First-principles data

Calculations on MgAu8Al2 (space group P-1) with hybrid DFT (HSE06) yield a density of states within about 0.4 eV of the Fermi level of 0.205 states/eV per atom. With SevenNet-0 (machine-learned potential), we obtain for Cs2CuMnI3Cl3 (space group Fmm2) (remark: doubtful: the cell and its end members may not have kept one structure) an energy of mixing from Cs2CuMnCl6 and Cs2CuMnI6 in the I4/mmm structure of 15.02 meV/atom. With DFT (r2SCAN), we obtain for a Fe_Cr center in Hf2Mo3Cr (space group R-3m) (1 of 4 replaced) (remark: doubtful) a lattice constant a of 5.274 Å, a lattice constant c of 12.81 Å, a mean distance from the doped site to its 6 nearest neighbours of 2.625 Å and a change in volume per atom of 0.344 %. Calculations on a two-dimensional structure of HfSe3 (space group P21/m) (1L) with r2SCAN+D3(BJ) yield an electron affinity of 4.82 eV. Calculations on a (110) thin film of V2Mo (around 11 angstroms thick, outermost vanadium swapped out for germanium) with BEEF-vdW yield a calculated band gap of 0.00 eV. With DFT (r2SCAN), we obtain for the (010) surface of CdHgSeTe (space group Pmc21) (7.7 Å film) an ionization potential of 5.24 eV. Calculations on the (11-20) surface plane of CoRhF6 (space group R-3) (9.9 Å thin film) with DFT (r2SCAN) (remark: doubtful: the reference from which the result counts may be unsound) yield a surface energy of 0.81 J/m². With DFT (PBEsol), we obtain for O substituting for P in NiAs-type AlP (space group P63/mmc) (1 in 24) (remark: doubtful) a density of states within about 0.4 eV of the Fermi level of 0.160 states/eV per atom. Calculations on the (100) surface plane of VRuNiGa (space group I-4m2) (5.7 Å thin film) with r2SCAN+rVV10 yield a surface energy of 2.86 J/m². Calculations on a neutral Se_Pt center (site 3 of 4) in Pt2Se3Te (space group P3m1) (relative to the pure elements, supercell of 36 atoms) with SevenNet-0 (machine-learned potential) (remark: doubtful: it includes the strain energy of another functional's geometry) yield a formation energy of 1.76 eV. With hybrid DFT (HSE06), we obtain for the (100) surface plane of CsCdAs (space group P4/nmm) (6.9 Å thin film) a surface energy of 0.35 J/m². With DFT (r2SCAN), we obtain for a neutral Vac_V center in V2AlN (space group P63/mmc) (relative to the pure elements, supercell of 32 atoms) a formation energy of 1.86 eV. With HISS, we obtain for the (100) surface of Fe4ZnGa (space group C2/m) (10.5 Å film) a calculated band gap of 0.00 eV. With r2SCAN+SOC, we obtain for an Y_Pt center in fluorite-type PtSn2 (space group Fm-3m) (1 of 8 replaced) (remark: doubtful: it includes the strain energy of another functional's geometry) a substitution energy of 2.04 eV. Calculations on the (001) surface plane of FeSeS (space group P213) (13.8 Å thin film) with r2SCAN+rVV10 yield an electron affinity of 4.38 eV. Calculations on the (11-20) surface plane of YAuSi (space group P63mc) (10.6 Å thin film) with hybrid DFT (HSE06) yield a calculated band gap of 0.00 eV. With DFT (r2SCAN), we obtain for In substituting for Pt in Pt2Si (space group I4/mmm) (1 in 16) a substitution energy of 2.59 eV. Calculations on a neutral La vacancy in LaYO3 (space group P3m1) (30-atom cell, from the pure elements) with MACE-MPA-0+D3(BJ) (machine-learned potential) yield a formation energy of 11.95 eV. Calculations on the (100) surface plane of Ta4CoSi (space group I422) (12.2 Å thin film) with DFT-LDA (remark: doubtful: it includes the strain energy of another functional's geometry) yield a surface energy of 3.37 J/m². Calculations on Pb3O4 (space group P42/mbc) with DFT (PBEsol) yield a formation energy of -1.10 eV per atom. In experiments on it, the formation enthalpy is -734.7 kJ/mol (tetragonal, 298 K). Calculations on SrCu2Sn (space group R-3m) with DFT (r2SCAN) yield a lattice constant a of 4.466 Å, a lattice constant c of 15.87 Å, a density of 6.059 g/cm³, a mean distance to the nearest neighbour of 2.719 Å and a shortest distance between two atoms of 2.610 Å. With DFT (PBEsol), we obtain for the (010) surface plane of La3In2 (space group Immm) (11.1 Å thin film) a surface energy of 1.04 J/m². With DFT-LDA, we obtain for a neutral V_Cu center in PtCuAl6 (space group Pmmm) (relative to the pure elements, supercell of 32 atoms) (remark: doubtful: it includes the strain energy of another functional's geometry) a formation energy of 0.75 eV. With DFT (r2SCAN), we obtain for W substituting for Hf in HfNbNiGe2 (space group C2/m) (1 in 6) a lattice constant a of 9.683 Å, a lattice constant b of 3.851 Å, a lattice constant c of 9.422 Å, a mean distance from the doped site to its 9 nearest neighbours of 2.772 Å and a change in volume per atom of -1.221 %.